Computed values

Formula & Space group & System & Method & Remark & Result \\
\hline
Ga1 In1 O4 Zn1 & R3m, rhombohedral & hafnium at the indium position (Hf_In), ordered host, 1×10²⁰ defects per cm³ in charge state +1, at 300 K, within the RTA, excluding free-carrier scattering & HSE06 (partly with r²SCAN force constants) + T-matrix and Boltzmann transport & the same calculation in r2SCAN missed its lab check on dopants that give free carriers; the defect's scattering is probably a little low; the real, disordered material conducts heat much less well & phonon frequency at 50% cumulative lattice thermal conductivity 1.7 THz; mean free path below which phonons carry 50% of the heat 190 nm \\
HCl_ads → Cl_ads + H_ads on NiSi2(111), Si-terminated & - & - & harmonic transition-state theory on optB88-vdW//rev-vdW-DF2 & the same calculation in rev-vdW-DF2 missed its lab check on barriers & log10 of the forward rate coefficient in s⁻¹ at 200 °C 9.8; log10 of the forward rate coefficient in s⁻¹ at 300 °C 10.1; log10 of the forward rate coefficient in s⁻¹ at 400 °C 10.4; common logarithm of the rate constant of the back reaction in s⁻¹ per site, at 300 °C and unit coverages -0.9; log10 of the reaction probability per incident gas molecule at 300 °C -1.8 \\
Be1 Pd3 & Cmcm, orthorhombic & structure optimized with r2SCAN, axes chosen so that b > c > a & LAK + Boltzmann transport with a constant mean free path & not checked against measurements & [ρ(B) − ρ(0)]/ρ(0) (orbital, B ⊥ J, mean of three axes, Bλ = 100 T nm) 1.6 %; [ρ(B) − ρ(0)]/ρ(0) (orbital, B ⊥ J, mean of three axes, Bλ = 1000 T nm) 34 %; ordinary (orbital) longitudinal magnetoresistance averaged over three axes at a field–mean-free-path product of 100 T nm 0.85 %; ordinary (orbital) longitudinal magnetoresistance averaged over three axes at a field–mean-free-path product of 1000 T nm 16 % \\
decomposition of surface-bound Ru(OH) to surface-bound RuO and hydrogen adatom on Ru(0001) & - & - & harmonic transition-state theory on rev-vdW-DF2 & this method missed its lab check on barriers & log10 of the forward rate coefficient in s⁻¹ at 200 °C 0.1; log10 of the forward rate coefficient in s⁻¹ at 300 °C 2.1; log10 of the forward rate coefficient in s⁻¹ at 400 °C 3.6; common logarithm of the rate constant of the back reaction in s⁻¹ per site, at 300 °C and unit coverages 3.0 \\
rock-salt MgO with 4 Be for Mg in 16 formula units & - & one quasi-random cell, (001) film at +1% biaxial strain, space group P1, pseudocubic axes a ≤ b & PBEsol on r²SCAN+rVV10 geometries & this method missed its lab check & optical dielectric constant ε_opt (E ∥ a) 3.18; ε∞ along b 3.19; optical-frequency dielectric constant for E ∥ c 3.16 \\
gas-phase reaction WO2Cl2 → WOCl2 + O & - & - & a collision-limit estimate on PBE0-D3(BJ) with Lindemann falloff & not checked against measurements; a ground state's spin is unsure & decadic logarithm of the maximum rate coefficient in s⁻¹ at 300 °C in 100 Pa of N2 -42.3 \\
Al1 Ir1 & Pm-3m, cubic & antisite iridium on the aluminum sublattice (Ir_Al) & PBEsol + dilute-defect thermodynamics & not checked against measurements; defects are too plentiful for the dilute model & low-T effective defect formation energy, E_f^eff, for the on-stoichiometry crystal 2.60 eV \\
gas-phase dissociative electron attachment e⁻ + GaF3(NCMe) → GaF2(NCMe) + F⁻ & - & NCMe: acetonitrile & PBE0-D3(BJ)//ωB97X-D3(BJ) & not checked against measurements & thermochemical threshold Eth(0 K) 2.24 eV \\